- 1T-NbTe2 (No. 164): r2SCAN+rVV10 lowest optical phonon at the zone centre (negative if imaginary) 111.3 cm⁻¹
- KCoO4 (No. 88): PET-OMat-S (machine-learned potential) lowest optical phonon at the zone centre (negative if imaginary) 12.77 cm⁻¹
- chalcopyrite ZnSiAs2, (100) plane strained biaxially by -2%: DFT (PBEsol) lowest optical phonon at the zone centre (negative if imaginary) 67.66 cm⁻¹
- RuFe3Si4 (No. 146), under biaxial strain of +1% in the (0001) plane, other dimensions fixed: DFT (PBEsol) lowest optical phonon at the zone centre (negative if imaginary) 184.4 cm⁻¹
- AlGaPAs (No. 26), external pressure of 0.5 GPa: DFT (PBEsol) lowest optical phonon at the zone centre (negative if imaginary) 67.78 cm⁻¹
- SnSi3 (Fmm2), +1.5% biaxial strain in the (010) plane, other dimensions held: SevenNet-l3i5 (machine-learned potential) lowest optical phonon at the zone centre (negative if imaginary) 136.3 cm⁻¹
- TaSnSe4 (No. 164): PBE+D3(BJ) lowest optical phonon at the zone centre (negative if imaginary) 24.29 cm⁻¹
- scheelite SrWO4 (No. 88), ε_[001] = +3.6%, uniaxial: DFT (PBEsol) lowest optical phonon at the zone centre (negative if imaginary) 63.22 cm⁻¹, mean electronic relative permittivity 3.579, long-wavelength refractive index (mean over directions) 1.892, birefringence (extraordinary less ordinary index) 0.019; vs observed: unstrained SrWO4 (I41/a): refractive index = 1.8618 (at 589 nm, in the basal plane)
- cinnabar (HgS) (P3221), -0.75% biaxial strain in the (10-10) plane: PBE+D3(BJ) lowest optical phonon at the zone centre (negative if imaginary) 34.63 cm⁻¹
- Sc2InN3 (P-3m1), -1% uniaxial strain along [0001]: DFT (r2SCAN) lowest optical phonon at the zone centre (negative if imaginary) 127.3 cm⁻¹, mean electronic relative permittivity 8.359, long-wavelength refractive index (mean over directions) 2.891, birefringence (extraordinary less ordinary index) -0.068
- Cd3Se2Te (No. 156), under biaxial strain of +3% in the (0001) plane, other dimensions fixed: DFT (r2SCAN) lowest optical phonon at the zone centre (negative if imaginary) 30.66 cm⁻¹
- tetragonal Sr2MgWO6, (001) plane strained biaxially by +2%: PET-OMat-S (machine-learned potential) lowest optical phonon at the zone centre (negative if imaginary) -63.87 cm⁻¹
- MgSnN2 (No. 160), (11-20) plane strained biaxially by +1%: DFT (LDA) lowest optical phonon at the zone centre (negative if imaginary) 114.5 cm⁻¹
- InAlNSb (No. 156), ε_[0001] = -1%, uniaxial: PET-OMat-S (machine-learned potential) lowest optical phonon at the zone centre (negative if imaginary) 58.72 cm⁻¹
- MgZnO2 (No. 166): DFT (PBE) lowest optical phonon at the zone centre (negative if imaginary) 151.3 cm⁻¹, mean electronic relative permittivity 4.066, long-wavelength refractive index (mean over directions) 2.017, birefringence (extraordinary less ordinary index) -0.015
- cubic CaMoO3: DFT (r2SCAN) lowest optical phonon at the zone centre (negative if imaginary) -43.90 cm⁻¹
- GeSi11 (No. 25): optB88-vdW lowest optical phonon at the zone centre (negative if imaginary) 94.56 cm⁻¹
- MgAgAs-type TiPtGe, under biaxial strain of +1% in the (111) plane, other dimensions fixed: DFT (r2SCAN) lowest optical phonon at the zone centre (negative if imaginary) 188.3 cm⁻¹
- Mg4ZnO5 (No. 87): MACE-MPA-0 (machine-learned potential) lowest optical phonon at the zone centre (negative if imaginary) 179.3 cm⁻¹
- Mg2CuPAs (No. 156): PET-OMAD-S (machine-learned potential) lowest optical phonon at the zone centre (negative if imaginary) 110.8 cm⁻¹
- LaScO3 (No. 194): DFT (PBEsol) lowest optical phonon at the zone centre (negative if imaginary) 77.90 cm⁻¹, mean electronic relative permittivity 4.489
- CuPt-ordered InGaSb2 (R3m): PET-OMAD-S (machine-learned potential) lowest optical phonon at the zone centre (negative if imaginary) 37.82 cm⁻¹
- AuAg2Sn (No. 187): SevenNet-l3i5 (machine-learned potential) lowest optical phonon at the zone centre (negative if imaginary) 52.98 cm⁻¹
- PbBrI (No. 156), (0001) plane strained biaxially by +1.6%: DFT (LDA) lowest optical phonon at the zone centre (negative if imaginary) 65.06 cm⁻¹
- WMo (No. 65), (010) plane strained biaxially by +2%: PET-OMat-S (machine-learned potential) lowest optical phonon at the zone centre (negative if imaginary) 118.2 cm⁻¹
- antiperovskite Fe3AlC: DFT (PBE) (remark: doubtful) lowest optical phonon at the zone centre (negative if imaginary) 166.7 cm⁻¹
- AlVTe4 (No. 82): PET-OMat-S (machine-learned potential) lowest optical phonon at the zone centre (negative if imaginary) 39.47 cm⁻¹
- LaAu (No. 63): WC lowest optical phonon at the zone centre (negative if imaginary) 60.11 cm⁻¹
- Ba2HfVO6 (P4/mmm): SevenNet-l3i5 (machine-learned potential) lowest optical phonon at the zone centre (negative if imaginary) -174.8 cm⁻¹
- Si-II: PET-OMAD-S (machine-learned potential) lowest optical phonon at the zone centre (negative if imaginary) 140.6 cm⁻¹
- Nb4Co7Cu (P2/m): SevenNet-0 (machine-learned potential) lowest optical phonon at the zone centre (negative if imaginary) 46.83 cm⁻¹
- K3In3Bi2 (No. 187): PET-OMat-S (machine-learned potential) lowest optical phonon at the zone centre (negative if imaginary) -34.59 cm⁻¹